Q: What does DFT-HSE06 give for ZnCd5S2Se4 (P31m)?
A: The calculated lowest direct bandgap is 1.882 eV.

Task: estimate the DFT-r2SCAN result for the (110) face of GaAgCs2Cl6 (Fm-3m) (slab thickness = 7.2 Å).
Answer: calculated lowest direct bandgap 2.651 eV

Task: estimate the HISS result for the (110) face of CdCu2SiS2Se2 (Fmm2) (slab thickness = 13.9 Å).
Answer: calculated lowest direct bandgap 1.972 eV

Task: estimate the HISS result for the (010) face of TiBa2S3Se (Immm) (slab thickness = 12.2 Å).
Answer: calculated lowest direct bandgap 1.336 eV

Task: estimate the HSEsol result for the (100) surface of CaSbO4 (P-1) (15.4 Å film).
Answer: calculated lowest direct bandgap 4.023 eV

Q: What does DFT-r2SCAN give for Na2PtTe2 (Cmc21)?
A: The calculated lowest direct bandgap is 1.526 eV.

Q: What does HISS+SOC give for WTe2 (tungsten(IV) telluride) (P-6m2)?
A: The calculated lowest direct bandgap is 1.018 eV.

Task: estimate the DFT-HSE06 result for the (110) face of ordered CdS0.5Se0.5 (I-42d) (slab thickness = 4.2 Å).
Answer: calculated lowest direct bandgap 2.909 eV